Calculations on the dissociation of SiOC(CH₃)(CHC(CH₃)(O))* into acac* and Si* on Mo(111) (acac: acetylacetonate) with optB88-vdW//rev-vdW-DF2 (remark: not checked against measurements) yield a reaction energy relative to isolated adsorbed species, without coadsorbate interactions of -0.72 eV. With optB88-vdW//r2SCAN+rVV10, we obtain for the reaction OH* + BuSH → SBu* + H2O (BuSH = butanethiol) on amorphous SiO2 with 4.1 OH per nm² (1.45 nm² cell) (remark: not checked against measurements; one patch of a glass that a learned potential made; the slab has a lower form) a ΔE, separated reactants → adsorbed products of 0.00 eV, a reaction energy between isolated reactants and isolated products of 0.13 eV and a byproduct desorption energy, E_des of 0.13 eV. With rev-vdW-DF2//r2SCAN+rVV10, we obtain for the reaction HfCp(NMe2)3 → C11H22HfN3* + H* (by C-H scission; HfCp(NMe2)3 = (cyclopentadienyl)tris(dimethylamido)hafnium) at a full inhibitor layer of pivalic acid (bound by tBuCOOH → C5H9O2* + ½ H2; 3.8 per nm²) on clean Ru(0001) surface (simulation cell cross-section 1.57 nm²) (remark: not checked against measurements; a product has no bond to the surface, and might desorb) a ΔE, separated reactants → adsorbed products of 0.28 eV. Calculations on cyclo[CCCH₂CHCHCCHCH]_ad + O_ad → cyclo[CCCHCHCCHCHCH]_ad + OH_ad on the (111) surface of Rh with RPBE//rev-vdW-DF2 (remark: not checked against measurements) yield a reaction energy relative to isolated adsorbed species, without coadsorbate interactions of 0.02 eV.